DFT results

With RPBE//rev-vdW-DF2, we obtain for HCHO* → CH$_{2}$* + O* on Mo(110) precovered with 8.9 Cl/nm² (A = 1.12 nm²) (remark: the layer rearranges into a higher form than its reference, and a lower one may exist; any barrier to entering the layer is left out) an energy of the transition state relative to the gas-phase reactant of 1.18 eV.
With RPBE//rev-vdW-DF2, we obtain for the dissociation of adsorbed N$_{2}$O into N$_{2}$* and O* on Ru(0001) carrying 0.6 p-cymene per nm² (1.59 nm² cell, cymene: p-cymene) (remark: any barrier to entering the layer is left out) an energy of the transition state relative to the gas-phase reactant of -0.14 eV.